compound; symmetry; method; cell length a [Å]; lattice constant c [Å]; ρ_calc [g cm⁻³]; mean NN distance [Å]; average distance between Pb and its 4 nearest neighbours [Å]
Mg2PbP2; P-4m2; DFT (PBE); 3.777; 7.815; 4.733; 2.710; 2.973